Computed values

At the PBEsol level, Ge3C (space group P3m1) shows a formation energy of 0.54 eV/atom.
According to LDA+SOC, an atomically thin sheet of rhombohedral Sb$_{2}$Se$_{2}$SnTe$_{2}$ (space group No. 160) (1L nanosheet) (remark: doubtful: it includes the strain energy of another functional's geometry) has a formation energy of -0.17 eV/atom.
At the PBEsol level, α-C$_{2}$La shows a formation energy of -0.14 eV/atom. Measurements on it find a formation enthalpy of -17 kcal/mol (298 K).
At the PBE+D3(BJ) level, Sn2GeSe6 (space group C2/m) shows a formation energy of -0.29 eV/atom.
At the PBE level, rock-salt TiN (space group Fm-3m) shows a formation energy of -1.75 eV/atom. In the lab, TiN (Fm-3m) shows a formation enthalpy of -336 kJ/mol (NaCl type, 298 K).
At the r2SCAN+D3(BJ) level, monoclinic AlInOS$_{2}$ (space group No. 5) shows a formation energy of -1.41 eV/atom.
At the MACE-MPA-0 (machine-learned potential) level, monoclinic Hf$_{5}$N$_{6}$Zr (space group No. 12) shows a formation energy of -1.81 eV/atom.
At the LDA level, hexagonal CrMo$_{3}$N$_{4}$ (space group No. 187) (remark: doubtful: it includes the strain energy of another functional's geometry) shows a formation energy of -0.86 eV/atom.
At the PET-OMat-S+D3(BJ) (machine-learned potential) level, zinc-blende CdSe (space group F-43m) shows a formation energy of -0.55 eV/atom. Measurements on CdSe (α, P63mc) find a formation enthalpy of -141.9 kJ/mol (298.15 K, from vapour pressure at 813-1013 K, Knudsen effusion).
At the PBEsol level, rhombohedral B$_{2}$BaO$_{7}$Sc$_{2}$ (space group No. 155) shows a formation energy of -3.00 eV/atom.
According to r2SCAN, cubic Ag$_{4}$BrCl$_{3}$ (space group No. 215) has a formation energy of -0.57 eV/atom.
According to PBE, trigonal HfN$_{3}$Zr$_{2}$ (space group No. 164) has a formation energy of -1.77 eV/atom.
At the r2SCAN+rVV10 level, monoclinic GaInSb$_{2}$ (space group No. 5) shows a formation energy of -0.19 eV/atom.
According to LDA, a sheet of HfNbS4 (space group P2/m) (1 layer) (remark: doubtful: it includes the strain energy of another functional's geometry) has a formation energy of -1.35 eV/atom.
At the PBE+D3(BJ) level, hexagonal SeTl (space group No. 194) (remark: doubtful: it includes the strain energy of another functional's geometry) shows a formation energy of -0.15 eV/atom. Measurements on SeTl (I4/mcm) find a formation enthalpy of -14.57 kcal/mol (298 K).
At the PBE level, hexagonal NW (space group No. 186) (remark: doubtful: it includes the strain energy of another functional's geometry) shows a formation energy of -0.04 eV/atom. When NW (δ, WC-type, P-6m2) is measured, the formation enthalpy is -0.127 eV/atom (298 K).
At the rev-vdW-DF2 level, α-GeS shows a formation energy of -0.38 eV/atom. Measurements on it find a formation enthalpy of -69 kJ/mol (298 K).
At the r2SCAN+SOC level, NbWSe4 (space group Cm) (remark: doubtful: it includes the strain energy of another functional's geometry) shows a formation energy of -0.76 eV/atom.
According to r2SCAN, monoclinic Cd$_{2}$HgMg$_{2}$Te$_{5}$ (space group No. 5) has a formation energy of -0.68 eV/atom.
At the PBE level, orthorhombic O$_{4}$SiSn (space group No. 20) shows a formation energy of -2.04 eV/atom.
At the PET-MAD-S 1.6+D3(BJ) (machine-learned potential) level, rhombohedral BiSbSeTe$_{2}$ (space group No. 160) shows a formation energy of -0.26 eV/atom.
According to PET-OMat-S (machine-learned potential), an atomically thin sheet of monoclinic S$_{2}$Se$_{2}$TiZr (space group No. 6) (1L nanosheet) (remark: doubtful: it includes the strain energy of another functional's geometry) has a formation energy of -1.31 eV/atom.
At the MACE-MPA-0 (machine-learned potential) level, tetragonal Mg$_{2}$O$_{3}$Zn (space group No. 139) shows a formation energy of -2.37 eV/atom.
At the LDA level, orthorhombic AlGa$_{3}$In$_{2}$Sb$_{6}$ (space group No. 21) (remark: doubtful: it includes the strain energy of another functional's geometry) shows a formation energy of 0.01 eV/atom.